First-principles data

r²SCAN on r²SCAN+rVV10 geometries gives a C atom (bonded to 3 H and O) of gaseous 1-methoxy-2-methyl-2-propanol (Hmmp) (in the isolated-molecule limit) a Bader charge of C (ground state) of 0.53 e and a Bader charge of C (with the core hole, counting its charge) of -0.59 e.